| compound | case | method | remark | thermodynamic transition level ε(+2/+1) relative to the valence band maximum of amorphous Al2O3 [eV] |
|---|---|---|---|---|
| V_O plus 2 N replacing 2 neighboring O, near the a-Al2O3/a-SiO2 heterointerface | d_int = 1.2 Å (in a-Al2O3, from interface #1) | TASK | one site in one model; one charge is only metastable; the glass itself may hold the carrier; includes a wider rearrangement of the stack; the same calculation in HSE06 missed its lab check | -0.63 |